underdense amorphous InGaZnO₄ of density 4.75 g/cm³, In atom (bonded to 5 O; 3.61 Å from the defect) at an O vacancy (charge 0; the missing O was bonded to 2 Ga and 1 Zn; nearest metals Ga at 2.1 Å, Ga at 2.4 Å, Zn at 2.6 Å, In at 3.6 Å and In at 3.6 Å) | DFT (r2SCAN) (remark: not checked against measurements; a learned potential made the glass; with the core hole its sign may differ) | In 1s binding energy shift in the initial-state approximation, relative to the In mean in the pristine film: 0.68 eV | initial-state In 1s core-level shift (CLS) from the same atom's binding energy in the pristine structure: 0.16 eV